DFT results

1. neutral complex [Ta(C5HF6O2)(OH)4] in water, distorted octahedral, singlet, ligand bound by 2 carbonyl O; ligand, in any protonation state: hexafluoroacetylacetonate: ωB97M-V/SMD//B3LYP-D4 with no outer waters IAO partial charge of Ta 1.99 e, intrinsic atomic orbital charge on the hexafluoroacetylacetonate ligand -0.52 e, average net charge per OH⁻ ligand from IAO population analysis -0.37 e, most positive IAO partial charge among the hydrogen atoms 0.423 e
2. O vacancy in a stack of amorphous HfO2 and amorphous SiO2 between TiN(001) electrodes with 1.7 more O per nm², 9.1 Å from the electrode's outer plane at interface 1 (with the amorphous HfO2) and 3.2 Å from the boundary between the oxides, in the amorphous HfO2, at a site bonded to 4 Hf, 8.6×10¹³ per cm²: LAK (remark: one site in one model; includes a wider rearrangement of the stack; not checked against measurements) formation energy with E_F at the electrode Fermi level, relative to O2 molecules 5.38 eV, energy change on transferring O from this site to an interstitial site within the gate metal (negative if favorable) 7.11 eV, reaction energy for O scavenging from this site by an existing N vacancy in the electrode (negative = exothermic) 0.89 eV, ΔE_seg of O from this site to the nearer interface (negative = favourable) 0.37 eV